Calculated properties

## AlPt2SbTi2 (space group #122)
r2SCAN results
remark: signs depend on the cell's orientation
electronic contribution to the electro-optic coefficient r63: 0.89 pm/V
electronic contribution to the electro-optic coefficient r41: 0.89 pm/V

## Na2ZnV2O7 (space group P-421m), holes
HSE06 with spin–orbit coupling results
(PF/τ)_max (300 K): 8.1 ×10¹⁰ W/(m K² s)
(PF/τ)_max (600 K): 15 ×10¹⁰ W/(m K² s)
(PF/τ)_max (900 K): 19 ×10¹⁰ W/(m K² s)

## antiperovskite OSnSr3, at 600 kelvin
r²SCAN+rVV10 results
median MFP of heat-carrying phonons: 5.0 nm
κ-weighted median phonon speed: 2.2 km/s
median lifetime of heat-carrying phonons: 2.8 ps

## Ga3AsS3 (space group Cm)
r2SCAN results
remark: signs depend on the cell's orientation
electronic contribution to the electro-optic coefficient r11: -3.38 pm/V
electronic contribution to the electro-optic coefficient r42: 1.46 pm/V
electronic contribution to the electro-optic coefficient r33: -1.19 pm/V
electronic contribution to the electro-optic coefficient r51: -1.41 pm/V
electronic contribution to the electro-optic coefficient r31: 1.45 pm/V
electronic contribution to the electro-optic coefficient r23: 1.36 pm/V